r²SCAN predicts that the Ca-Rh-Al compound CaRhAl in Pnma has a net spin moment of 0.00 μ_B/atom. r²SCAN gives scandium palladium silicide (Sc$_4$Pd$_3$Si) in Im$\bar{3}$m a net spin moment of 0.00 μ_B/atom. r2SCAN+D4 predicts that trigonal BiAl₂O₃F₃ in No. 157 has a net spin moment of 0.00 μ_B/atom. r2SCAN+rVV10 predicts that rubidium copper telluride (RbCuTe) in P6$_3$/mmc has a net spin moment of 0.00 μ_B/atom.